Calculated properties

HSE06 run on MgLa2Pt2Al3(010) (Cm), 8.7 Å thick layer finished: calculated band gap = 0.0 eV